Computed values

| Crystal | Symmetry | Case | Theory | Remark | Result |
|---|---|---|---|---|---|
| methylated a-SiO2 (SiOCH model) with 2.8 Si-CH3 and 1.4 OH per nm² | - | MoO2Br2 adsorbed, 1.45 nm² cell | r²SCAN+rVV10 | one patch of a glass that a learned potential made; the slab may have a lower form | change in the cell's dipole moment on adsorption (positive if its positive end points outward) -0.03 e Å; zero-point correction to the adsorption energy 0.03 eV; harmonic entropy of adsorption (250 °C, 1 bar) -183 J/(mol K) |
| gaseous GaMe2(CH2tBu)⁻ | - | doublet, anion of: dimethyl(neopentyl)gallium | ωB97X-D3(BJ) | the ion is at best metastable | shortest Ga-C distance (center to ligand) 2.038 Å; longest Ga-C distance (center to ligand) 2.052 Å; smallest C-Ga-C angle 107 degrees; largest C-Ga-C angle 110 degrees |
| hydrogenated amorphous silicon carbide (SiC:H) with 42% H (modelled as Si40C44H60) | - | one NH3 molecule, at one cell's lowest site, centred 2.28 Å from the nearest atom of the undisturbed glass, closest contact H to H 1.97 Å, at rest | r²SCAN+rVV10 | the glass is a bond-switching model | Bader charge of the molecule -0.01 e; longest bond length in the molecule 1.024 Å; largest displacement of an atom of the glass 0.15 Å; strain energy of the glass 0.06 eV |
| Ru(C2H4)* → Ru* + C2H4* on the Ru(10-15) surface | - | - | r²SCAN+rVV10//rev-vdW-DF2 | the same calculation in rev-vdW-DF2 missed its lab check; no saddle was found on the path | energy of the proposed path's top above the adsorbed reactant 0.27 eV |
| initially bare amorphous InGaZnO4, after replacing 3.4 O per nm² by 2 Br each | - | removal of one surface atom as GaBr3(g), 1.16 nm² cell | rev-vdW-DF2//r²SCAN+rVV10 | not checked against measurements; a rebuilt layer, which a real surface needn't reach; an upper bound; one patch of a glass that a learned potential made | removal energy (at the easiest site found, with any ligands taken from the surface) 2.96 eV |
| iridium (Ir) | Fm-3m | C_i migration | PBEsol + harmonic transition-state theory on rescaled r²SCAN geometries and vibrations | the same calculation in r2SCAN missed its lab check on diffusivities | log10 of the diffusivity in m²/s (100 °C) -29.1; log10 of the diffusivity in m²/s (400 °C) -18.9; log10 of the diffusivity in m²/s (800 °C) -14.1; activation energy of diffusion (Arrhenius slope at 400 °C) 1.70 eV; log10 of the diffusion prefactor D0 in m²/s (400 °C) -6.2 |
| a-InGaO (In:Ga = 1:5) | - | Ga atom (bonded to 4 O; 3.78 Å from the defect) at an O vacancy holding one H (charge -1; as H on metal; the missing O was bonded to 3 Ga; nearest metals Ga at 1.6 Å, In at 1.8 Å, Ga at 2.1 Å, Ga at 3.1 Å and Ga at 3.4 Å) | HSE06 on r²SCAN geometries | such values missed their lab check; a learned potential made the glass; metals trap two of the electrons, and in HSE06 such forms are almost never as stable as charge +1 | quadrupole coupling C_Q of ⁷¹Ga -17.6 MHz |
| Rh3ScSi7 | R-3c | r2SCAN structure | LAK | - | ballistic conductance per area (across the (0001) plane) 0.0795 ×10¹⁵ S/m²; ballistic conductance per area (across the (10-10) plane) 0.138 ×10¹⁵ S/m²; ballistic conductance per area (across the (11-20) plane) 0.135 ×10¹⁵ S/m²; ballistic conductance per area (across the (10-11) plane) 0.134 ×10¹⁵ S/m² |
| 3-atom nickel cluster adsorbed on θ-TaN(0001) whose next N sites are all filled by NH | - | lowest form found, unreacted with the surface | DFT-PBEsol | the same calculation in r2SCAN+rVV10 missed its lab check; a much lower form may have been missed; rests on an intact structure that is metastable against reacting with the surface; an idealized termination | binding energy per atom against isolated adatoms (positive if bound) 0.04 eV; energy to detach one atom as an isolated adatom 1.11 eV; energy per atom relative to the bulk metal 2.14 eV; binding energy per atom against free atoms (positive if bound) 3.32 eV |
| S at the Mo/β-Si3N4 coincidence phase boundary, (110) plane of Mo against (0001) plane of β-Si3N4 | - | substituting on the most open Mo site, one solute atom per 1.05 nm², matched at 15:2 surface cells, rotated by 19.5°, Si3N4 strained by 3.6% and 1.5% | DFT-r2SCAN | not checked against measurements; an idealized interface, with no sites tried inside the Si3N4 | segregation energy from a substitutional site in bulk Mo (negative if bound) -2.59 eV |
| anatase titanium dioxide | - | point defect Ge_Ti, charge +1, spin 1/2, about Cs symmetry, nucleus: O with 1 Ge at 1.97 Å and 2 Ti at 2.09 to 2.30 Å, with the most spin | DD-PBE0 on HSE06 geometries | - | isotropic ¹⁷O hyperfine coupling a -43.8 MHz; axial ¹⁷O hyperfine coupling b (A∥ = a + 2b) -123 MHz; quadrupole coupling eQVzz/h of ¹⁷O -12.6 MHz; net spin on the atom (in its Voronoi cell) 0.826 electrons |
| reaction SOBr(g) + e⁻ → SBr⁺(g) + O⁻(g) + e⁻ | - | - | PBE0-D3(BJ)//ωB97X-D3(BJ) | not checked against measurements | thermochemical threshold energy at 0 K 12.63 eV |
| tetragonal (P42/nmc) phase of ZrO2 doped with Ba on 6.25% of cation sites, with 3.12% of the O sites vacant for charge compensation | - | stress-free, one quasi-random Zr30Ba2O62 cell | DFT (LDA) | not checked against measurements; the tetragonal cell is distorted, and is tetragonal only on average | mean optical permittivity 5.49 |
| a polycrystalline θ-CuAl2 interconnect line with a 0.5 nm nonconducting liner | - | trench twice as deep as wide, 295 K, diffuse walls, grains as long as the conductor is wide | LAK + a Boltzmann-Landauer line model | not checked against measurements; some of the line model's inputs missed their lab checks; the grain boundaries' resistance may not be converged | resistance per length (8 nm wide trench) 2520 Ω/μm; resistance per length (10 nm wide trench) 1290 Ω/μm; resistance per length (15 nm wide trench) 402 Ω/μm; resistance per length (20 nm wide trench) 183 Ω/μm; resistance per length (50 nm wide trench) 18.0 Ω/μm |
| titanium diboride (TiB2) | P6/mmm | Ru_i migration | DFT-r2SCAN | not checked against measurements | migration barrier (within the (001) plane) 0.34 eV; migration barrier (in all three dimensions) 2.00 eV |
| adlayer of acac on the Al/Ir-terminated IrAl(110) surface | - | 1.02 nm² cell, acac: acetylacetonate | optB88-vdW//rev-vdW-DF2 | not checked against measurements | mean formation energy per adsorbate (1.0 per nm², against CH4(g), H2O(g) and H2(g)) 3.75 eV; mean formation energy per adsorbate (2.0 per nm², against CH4(g), H2O(g) and H2(g)) 3.65 eV; mean formation energy per adsorbate (4.9 per nm², against CH4(g), H2O(g) and H2(g)) 4.56 eV |
| a-HfO2 (6.7 OH/nm²) | - | reaction O-H* + AsH3 → O-AsH2* + H2, 1.19 nm² cell | r²SCAN+rVV10 | one patch of a glass that a learned potential made | H-H distance at the transition state (a bond that the reaction forms) 1.63 Å; As-O distance at the transition state (a bond that the reaction forms) 1.96 Å; O-H distance at the transition state (a bond that the reaction breaks) 0.99 Å; As-H distance at the transition state (a bond that the reaction breaks) 1.98 Å; lower bound on the transition state's imaginary frequency 290 cm-1 |
| wurtzite zinc oxide | - | S_O-Li_i pair, charge +1, atom: Li with 3 O at 1.93 to 1.94 Å, 6 Zn at 2.42 to 2.50 Å and 1 S at 2.57 Å, part of the defect | HSE06 ΔSCF on r²SCAN geometries | such values missed their lab check, which had only other elements | core-level Li 1s binding-energy shift (relative to Li on Zn's site at charge -1) 2.60 eV |
| wurtzite InN | P63mc | Ga on In's site, neutral, 1e20 defects/cm³ | PBEsol (partly with r²SCAN force constants) + T-matrix and Boltzmann transport | the same calculation in r2SCAN missed its lab check; the host's gap nearly or wholly closes in this functional | lattice thermal conductivity at 300 K (perpendicular to c) 71.6 W/(m K); lattice thermal conductivity at 300 K (along c) 75.4 W/(m K) |
| an adlayer of NH on Al-terminated NiAl(100) | - | 1.0 nm² cell | optB88-vdW//rev-vdW-DF2 | not checked against measurements; the surface itself rearranges | mean formation energy per adsorbate (6.0 per nm², against NH3(g) and H2(g)) -1.50 eV; mean formation energy per adsorbate (8.0 per nm², against NH3(g) and H2(g)) -1.39 eV; mean formation energy per adsorbate (12.1 per nm², against NH3(g) and H2(g)) -1.32 eV |
| polar o-HfO2 co-doped on the cation sublattice with Lu (3.12%) and Nb (3.12%) | - | stress-free, one quasi-random Hf30LuNbO64 cell | r²SCAN+rVV10 | - | density 10.404 g/cm³; effective polar phonon frequency 309 cm-1 |
| diamond cubic Si | Fd-3m | Ge on Si's site next to interstitial C, charge 0, Cs symmetry, atom: the defect's C, with 3 Si as neighbours | DFT-r2SCAN | - | single-atom (Einstein) wavenumber (stiffest axis, with all other atoms held) 871 cm-1; single-atom (Einstein) wavenumber (middle axis, with all other atoms held) 821 cm-1; single-atom (Einstein) wavenumber (softest axis, with all other atoms held) 192 cm-1 |
| single interstitial Li atom in a-Zr2Al2O7 | - | charge 0, mean over cells | PBEsol on r²SCAN geometries | not checked against measurements; a learned potential made the glass; a lower path may be missing; charge or spin leaves the guest in some cells | barrier to migrate 10 Å from its lowest site 1.81 eV |
| W (110), bare | - | reaction Mo(CO)6 → Mo(CO)5* + CO* at a full inhibitor layer of thiophene (bound by thiophene → C4H4S*; 2.7 per nm²), 1.48 nm² cell, gas at 10 Pa | transition-state theory on rev-vdW-DF2//r²SCAN+rVV10 | not checked against measurements; from a constrained structure, not a true saddle; other bonds change too; the top may be a constrained point on the way into the layer; with estimated vibrations | log10 of the net rate per site in s⁻¹, ignoring competing reactions (150 °C) -6.7; log10 of the net rate per site in s⁻¹, ignoring competing reactions (250 °C) -5.9; log10 of the net rate per site in s⁻¹, ignoring competing reactions (350 °C) -5.3 |